1. the aqueous oxidation of the Ge-Ge bond of GeH2(GeH3)-GeH3 (a cluster model of germanium) by H2O2 with HF, 3 further explicit waters, etchant at 1 mol/L, its parts already together, one-step oxidation: ωB97M-V/C-PCM//B3LYP-D4 (remark: this method missed its lab check; the change with temperature is unreliable; B3LYP-D4 and ωB97M-V disagree, so the saddle may be misplaced; probably too high, as this functional overestimates saddles with a long O-O bond; ωB97M-V's barriers for Ge and SiGe are far above those from measured etch rates) log10 of the pseudo-first-order Eyring rate constant per bond in s⁻¹ at 80 °C and 1 mol/L preassociated etchant -15.0
2. reaction Mo((CH3)3CN)2(N(CH3)2)2* → Mo((CH3)3CN)2(CH3NCH2)(N(CH3)2)* + H* on Mo(111): rev-vdW-DF2 (remark: this method puts whole depositions too far uphill) reaction energy relative to isolated adsorbed species, without coadsorbate interactions -0.84 eV